Computed values

With HSE06, we obtain for a (100) slab of cubic TiFeRhAl (space group F-43m) (TiAl termination above FeRh, from the bulk band edges) an ionization potential of 4.47 eV.
With r²SCAN, we obtain for a (11-1) slab of monoclinic GdCu2O4 (space group C2/c) (O termination above GdO, from the bulk band edges) an ionization potential of 4.81 eV.
With r²SCAN, we obtain for the (110) surface of MgBeSe2 (space group I-42d) (ending in Se over MgBe, from the bulk band edges) an ionization potential of 6.22 eV.
With r²SCAN, we obtain for a (101) slab of chalcopyrite-type LiPN2 (half a plane of N termination above Li, from the bulk band edges) an ionization potential of 5.50 eV.
Calculations on a (01-1) slab of triclinic Fe7O8 (space group P-1) (Fe4O4 termination above Fe3O4, from the bulk band edges) with r2SCAN+U yield an ionization potential of 4.04 eV.
Calculations on a (100) slab of monoclinic SrCl2·2H2O (space group C2/c) (H termination above Cl, from the bulk band edges) with r2SCAN+rVV10 yield an ionization potential of 6.88 eV.
With HSE06, we obtain for a (101) slab of tetragonal RhTaO4 (space group I4_1md) (half a plane of Rh termination above O, from the bulk band edges) an ionization potential of 6.65 eV.
With HSE06, we obtain for a (11-20) slab of trigonal LaCuZnP2 (space group P3m1) (LaCuZnP2 termination above LaCuZnP2, from the bulk band edges) an ionization potential of 3.85 eV.